Calculated properties

Ca<sub>0.5</sub>Ba<sub>0.5</sub>TiO<sub>3</sub>/KTaO<sub>3</sub> interface, coherently strained to (001)-oriented KTaO<sub>3</sub> by a dielectric-dependent hybrid+SOC (remark: this method failed a lab check: barrier for electrons) => conduction band offset ΔE<sub>c</sub> (positive if lower in Ca0.5Ba0.5TiO3) 0.166 eV
RuAl(110) on Ti-ended Ti<sub>5</sub>Si<sub>3</sub>(0001) (Mn5Si3 structure) by r²SCAN+rVV10 (remark: this method failed its lab check) => ideal work of separation 3.75 J/m^2, W<sub>adh</sub> (upper limit 2 × metal surface energy) 3.75 J/m^2, Young's contact angle 67 deg
cubic SrZrO<sub>3</sub>(100) with a SiTe<sub>2</sub>(01-11) overlayer by r²SCAN+rVV10 with HSE06 band edges (remark: this method failed a lab check: a barrier's change between two metals on one substrate) => Φ<sub>Bn</sub> 3.38 eV, Φ<sub>Bp</sub> 1.47 eV
Ni<sub>3</sub>B(011) on a La<sub>2</sub>Hf<sub>2</sub>O<sub>7</sub>(110) substrate by r²SCAN+rVV10 (remark: this method failed a lab check: work of separation) => ideal work of separation 1.23 J/m^2
Al(100)/1L-SnSe<sub>2</sub> contact by r²SCAN+rVV10 (remark: the sheet didn't stay whole) => energy per unit area to separate the interface into unrelaxed slabs 5.140 J/m^2, interface distance d 1.663 Å, contact work function 4.365 eV, vacuum level shift on adding the 2D layer 0.720 eV
Ta(111) on a GaGeTe(0001) substrate by r²SCAN+rVV10 (remark: this method failed a lab check: work of separation) => ideal work of separation 1.63 J/m^2
Pt(001) on MoO<sub>3</sub>(100) (molybdite structure) by r²SCAN+rVV10 (remark: this method failed a lab check: a work of adhesion's change between two substrates) => ideal work of separation 0.69 J/m^2, W<sub>adh</sub> (upper limit 2 × metal surface energy) 0.69 J/m^2, Young's contact angle 137 deg
Hg0.5Mg0.5S0.0625Se0.9375/ZnTe on GaSb(001) by HSE06+SOC => conduction band offset ΔE<sub>c</sub> (positive if lower in Hg<sub>0.5</sub>Mg<sub>0.5</sub>S<sub>0.0625</sub>Se<sub>0.9375</sub>) 1.425 eV, valence band offset ΔE<sub>v</sub> (positive if lower in ZnTe) -0.832 eV, calculated band gap E<sub>g</sub> of Hg<sub>0.5</sub>Mg<sub>0.5</sub>S<sub>0.0625</sub>Se<sub>0.9375</sub> 1.366 eV, calculated band gap E<sub>g</sub> of ZnTe 1.959 eV